Calculated properties

Within DFT (r2SCAN), TlBiO₂ (P2/c) is found to have an E_form of -1.05 eV per atom. Within r²SCAN+rVV10, LiBiO₂ (P2₁/c) is found to have an E_form of -1.63 eV per atom. ordered BeTe₀.₈S₀.₂ (P2₁) was studied in r²SCAN+rVV10, where its E_form equals -0.57 eV per atom. Within DFT (r2SCAN), VMn₅Al₂Si₁₀ (P2) is found to have an E_form of -0.25 eV per atom.